{"formula": "gas-phase dissociative electron attachment e⁻ + SnCl4(SMe2) → SnCl3(SMe2) + Cl⁻", "xc": "ωB97M-V//ωB97X-D3(BJ)", "remark": "not checked against measurements", "thermodynamic threshold energy at 0 K [eV]": -0.16}
{"formula": "bare a-HfO2", "case": "ligand transfer O* + TiF4 → O-TiF3* + F*, which hands F to a top Hf atom (originally bonded to 5 O), 1.19 nm² cell", "xc": "transition-state theory on HSE06-D3(BJ)//r2SCAN+rVV10", "remark": "not checked against measurements; a higher saddle may lie on the way; a ligand has nearly transferred in the adsorbed state; one patch of a glass that a learned potential made", "log10 k (k in s⁻¹) at 150 °C, starting from the adsorbed state": 1.6, "log10 k (k in s⁻¹) at 250 °C, starting from the adsorbed state": 3.7, "log10 k (k in s⁻¹) at 350 °C, starting from the adsorbed state": 5.1}